First-principles data

According to r2SCAN, orthorhombic CeRuGa2 (Cmcm, No. 63) has a formation energy from the elements of -0.66 eV/atom. According to r2SCAN, CsGaP (C2/m) has a computed bandgap energy of 0.64 eV. According to r2SCAN, Li4Fe3Ti3Nb2O16 (P1) has a computed bandgap energy of 0.24 eV. At the PBEsol level, a hexagonal NaPt3B(10-12) slab (P6/mmm, No. 191) shows a surface formation energy of 1.66 J/m2.